Computed values

1. rhombohedral Ga5P2As2Sb (R3m), at 3 GPa: PET-OMat-S+D3(BJ) (machine-learned potential) lowest q = 0 optical phonon frequency ν_opt (minus sign if imaginary) 33.58 cm⁻¹
2. PtTe2 (P-3m1): optB88-vdW lowest q = 0 optical phonon frequency ν_opt (minus sign if imaginary) 98.03 cm⁻¹
3. In3AlPAs3 (Pmm2): LDA lowest q = 0 optical phonon frequency ν_opt (minus sign if imaginary) 45.40 cm⁻¹
4. trigonal AlBN2 (P3m1), at 10 GPa: r2SCAN lowest q = 0 optical phonon frequency ν_opt (minus sign if imaginary) 318.1 cm⁻¹, directionally averaged lattice thermal conductivity κ_L at 300 K 48.24 W m-1 K-1, κ_L perpendicular to c at 300 K 42.09 W m-1 K-1, κ_L,c(300 K) 60.53 W m-1 K-1, directionally averaged lattice thermal conductivity at 300 K without isotope scattering 48.83 W m-1 K-1